Calculated properties

Zr₂VAl₃ (space group R3̄m) by PBEsol => electronic density of states near the Fermi level (within about 0.4 eV) 0.902 states/eV per atom
γ-Nb4N3 (space group I4/mmm), Co substituting for Nb (4-fold site), 12.5% Co by PBEsol+SOC => electronic density of states near the Fermi level (within about 0.4 eV) 0.490 states/eV per atom, M_tot per cell 1.529 μ_B, maximum atom-resolved spin moment 1.335 μ_B, maximum absolute m_orb over all atomic sites 0.071 μ_B
Ba₂MgZn₃Ga₄ (space group P4̄m2), neutral V_Zn (5-fold site), cell size N_atoms = 30 by HSE06 => electronic density of states near the Fermi level (within about 0.4 eV) 0.446 states/eV per atom
Ta₅Ni (space group Cmmm) by LDA => electronic density of states near the Fermi level (within about 0.4 eV) 1.062 states/eV per atom
Hf2Zr2Al2C5 (space group Cm) by LDA => electronic density of states near the Fermi level (within about 0.4 eV) 0.317 states/eV per atom
Mg₃PtPd₂Zn₃ (space group P6̄2m) by PBEsol => electronic density of states near the Fermi level (within about 0.4 eV) 0.337 states/eV per atom
β-WP₂, Pb_W, 1 out of 12 by PBEsol => electronic density of states near the Fermi level (within about 0.4 eV) 0.271 states/eV per atom
Sc₂GeTe (space group R3m), Sb_Te, 1 out of 7 by LDA => electronic density of states near the Fermi level (within about 0.4 eV) 0.441 states/eV per atom
ZrNi₄Cu (space group F4̄3m) by PBEsol => electronic density of states near the Fermi level (within about 0.4 eV) 0.719 states/eV per atom
Mg₉In₂Al (space group P4/mmm), neutral Nᵢ, cell size N_atoms = 48 by TM => electronic density of states near the Fermi level (within about 0.4 eV) 0.413 states/eV per atom
HfIrRhNi (space group Pmmm), neutral Rh_Ni, cell size N_atoms = 32 by r2SCAN+rVV10 => electronic density of states near the Fermi level (within about 0.4 eV) 0.765 states/eV per atom
HfZr12Al3 (space group P4/mmm), neutral Zr vacancy (site 1 of 5), 32-atom cell by HSEsol => electronic density of states near the Fermi level (within about 0.4 eV) 0.821 states/eV per atom
SnGe₂ (space group Cm), As_Ge (site 6 of 8), 1 out of 24 by HSE06 => electronic density of states near the Fermi level (within about 0.4 eV) 0.133 states/eV per atom
Al3Sb2As (space group Cmcm) by HSE06 => electronic density of states near the Fermi level (within about 0.4 eV) 0.242 states/eV per atom
PtCuAl₆ (space group Pmmm) by MS2 (remark: doubtful) => electronic density of states near the Fermi level (within about 0.4 eV) 0.365 states/eV per atom
Ag7Cu2 (space group C2/m), neutral Cu-on-Ag antisite (site 2 of 4), 36-atom cell by PBEsol => electronic density of states near the Fermi level (within about 0.4 eV) 0.293 states/eV per atom